BaSrTi2O6 in Amm2, -2.4% biaxial strain in the (001) plane; PBEsol; lowest zone-center optical phonon frequency (negative if imaginary) 101.2 cm^-1
LiPbH3 in Pm-3m; PET-MAD-S 1.6 (machine-learned potential); lowest zone-center optical phonon frequency (negative if imaginary) -368.6 cm^-1
Bi2GaInSe6 in P-6m2; MACE-MPA-0 (machine-learned potential); lowest zone-center optical phonon frequency (negative if imaginary) -55.97 cm^-1
Ca3PSb in Pmm2, orthorhombic, -1.5% equibiaxial strain in (010); PBEsol; lowest zone-center optical phonon frequency (negative if imaginary) 61.72 cm^-1
PbH2GeO4 in I-42d, tetragonal; SevenNet-l3i5 (machine-learned potential); lowest zone-center optical phonon frequency (negative if imaginary) -690.2 cm^-1
antiferrodistortive SrTiO3, uniaxial strain ε = -1% along [001]; r2SCAN; lowest zone-center optical phonon frequency (negative if imaginary) -103.9 cm^-1
ReSeTe, free-standing 2D crystal; PET-OMAD-S (machine-learned potential); lowest zone-center optical phonon frequency (negative if imaginary) 115.8 cm^-1
Al3As2Sb in P3m1, trigonal, cell parameters taken from Ga3As2Sb; PBEsol; lowest zone-center optical phonon frequency (negative if imaginary) 49.65 cm^-1